DFT results

formula & space group & case & theory & work function [eV] \\
\hline
Ag6Cu & R-3 & (11-20) surface, 11.2 Å film & r2SCAN+rVV10 & 4.24 \\
TiAl$_{12}$(001) slab & Im-3, No. 204 & 11.4 Å thick & HSE06 & 4.20 \\
SrB$_2$C$_2$ & - & slab cut parallel to the (100) plane, film thickness ca. 8 Å, Miller indices {110} in the underlying tetragonal lattice, Ga substitution at the outermost B positions & LDA & 4.45 \\
Pd$_2$In$_3$ & - & slab cut parallel to the (100) plane, roughly 11 Å in thickness, outermost In sites occupied by Sn & r²SCAN & 4.52 \\
Ca$_5$Ga(110) slab & P4/mmm, No. 123 & 10.6 Å thick & vdW-DF3-opt2 & 3.03 \\
ScGeTe(100) slab & P4/nmm, No. 129 & 13.4 Å thick & HSE06 & 4.57 \\
Ta$_8$Ni(110) slab & I4/mmm, No. 139 & 13.5 Å thick & BEEF-vdW & 5.02 \\
LaZrNi$_2$Ge$_2$(11-20) slab & P-3m1, No. 164 & 8.3 Å thick & PBEsol & 3.95 \\